| Crystal | Case | Method | Remark | C_Q(⁶⁷Zn) [MHz] | Quadrupole asymmetry parameter η |
|---|---|---|---|---|---|
| a-GaZnO (Ga:Zn = 1:5) | Zn atom (bonded to 4 O; 3.33 Å from the defect) at interstitial H (charge +1; as a hydroxyl; nearest metals Zn at 2.3 Å, Zn at 2.3 Å, Zn at 2.5 Å, Zn at 2.6 Å and Zn at 2.6 Å) | DFT-r2SCAN | such values missed their lab check; a learned potential made the glass | 23.8 | 0.66 |